r2SCAN+rVV10 run on bare GaAs(110) surface, surface As atom (bonded to 3 Ga, and to Zn of the adsorbate; 0.2 Å below the adsorbate-free surface's top heavy atom) beside reacted ZnEt2 (split into C2H5Zn (on As) and C2H5 (on Ga)), θ = 0.74 nm⁻² (remark: other products may be lower) finished: shortest As–Ga bond length = 2.41 Å, d_max(As–Ga) = 2.60 Å, surface–adsorbate As–Zn bond length = 2.36 Å